Calculated properties

Crystal & Symmetry & Case & Theory & Remark & Result \\
\hline
Co$_{10}$Ni$_5$Pt$_4$Ge (cobalt nickel platinum germanide) & P4/mmm & - & r²SCAN & - & shear modulus 91 GPa; Young's modulus 238 GPa \\
Ag$_4$MnSO$_3$ & P-3m1 & - & r2SCAN+rVV10 & - & density 6.05 g/cm³; energy above competing phases 347 meV/atom; cohesive energy 3.70 eV/atom; states at Fermi level 0.16 per eV per atom \\
LaBiSbO$_6$ & Cmc2$_1$ & - & r2SCAN+rVV10 & - & formation energy -2.12 eV/atom \\
Ca$_2$Mn$_2$C$_3$ (calcium manganese carbide) & C2/m & - & r²SCAN & - & formation energy -0.09 eV/atom \\
Cs$_3$Bi$_2$Cu$_3$S$_6$ (cesium bismuth copper sulfide) & C2/m & - & r2SCANh & - & computed band gap 1.66 eV \\
Mn-Co-Al compound MnCoAl$_2$ & P4/mmm & - & r²SCAN & - & gain of a spin spiral over the lowest collinear order 0.0 meV per magnetic atom; twist of the spin spiral 0 ° per nm; angle from collinear of the spiral's nearest spins that turn 0.00 °; share of a twist's cost that competing couplings take away 15 % \\
Cr-Fe-Al compound CrFe$_3$Al$_8$ & P4$_2$/mnm & - & r²SCAN & the magnetic order is undecided & largest atomic moment 2.87 μB; magnetisation 0.07 T; size of the spin polarisation at Fermi level 40 % \\
Ba$_6$B$_{41}$O$_{13}$ & C2 & - & r²SCAN & - & density 4.10 g/cm³; energy above competing phases 50 meV/atom; cohesive energy 6.31 eV/atom; states at Fermi level 0.00 per eV per atom \\
Mn$_2$NF & Cmmm & - & r²SCAN & - & density 4.92 g/cm³; energy above competing phases 38 meV/atom; cohesive energy 4.44 eV/atom; states at Fermi level 0.19 per eV per atom \\
ordered Bi$_2$Te$_{0.5}$S$_{2.5}$ & P2$_1$/m & - & r2SCAN+rVV10 & - & density 6.71 g/cm³; energy above competing phases 29 meV/atom; cohesive energy 3.20 eV/atom \\
K$_2$MnV$_2$O$_7$ (potassium manganese vanadium oxide) & P-42$_1$m & - & r2SCAN+U & - & bulk modulus 39 GPa \\
brannerite-type MnV2O6 & C2/m & (111) surface & r2SCAN+U & - & surface energy 0.72 J/m2 \\
ScTi3Mn8 & Cm & - & r2SCAN+DMFT at 600 K with a fixed double counting, paramagnetic & - & paramagnet's gap by DMFT 0.0 eV; largest instantaneous local moment along one axis by DMFT 2.29 μB; paramagnet's largest lasting local moment along one axis by DMFT 0.90 μB \\
SrMnO$_2$ (strontium manganese oxide) & Pnma & - & r2SCAN+U & - & formation energy -2.53 eV/atom \\
Cu$_2$SeO$_6$ & C2/m & - & r2SCAN+rVV10 & - & density 4.55 g/cm³; energy above competing phases 92 meV/atom; cohesive energy 3.71 eV/atom \\
HfSe2S & P21/m & (100) surface & r2SCAN+rVV10 & - & surface energy 0.33 J/m2 \\